* HfO2 (Pca21), La on Hf's site, charge 0, spin 1/2, about C1 symmetry, nucleus: O with 1 O at 2.08 Å and 4 Hf at 2.19 to 2.32 Å, 2.08 Å from the atom with the most spin: PBEsol on HSE06 geometries (remark: a lower, rearranged state exists; the electron may be partly the host's own) isotropic hyperfine parameter a for ¹⁷O -46.4 MHz, A_dip(¹⁷O) (A∥ = A_iso + 2A_dip) -54.9 MHz, CQ(¹⁷O) -5.05 MHz, ∫(ρ↑ − ρ↓) dV over the atom's Voronoi cell 0.345 electrons
* HfZrO4 (Pc), La on Zr's site next to Ta on Hf's site, polar orthorhombic phase, Hf and Zr in alternate (001) planes, charge -1, spin 1/2, about C1 symmetry, nucleus: O with 1 Ta at 2.14 Å, 2 Zr at 2.14 to 2.29 Å and 1 Hf at 2.20 Å, 2.14 Å from the atom with the most spin: HSE06 isotropic hyperfine parameter a for ¹⁷O 1.58 MHz, A_dip(¹⁷O) (A∥ = A_iso + 2A_dip) -3.25 MHz, ∫(ρ↑ − ρ↓) dV over the atom's Voronoi cell 0.038 electrons, p-projected spin magnetization within the atom's PAW sphere 0.005 electrons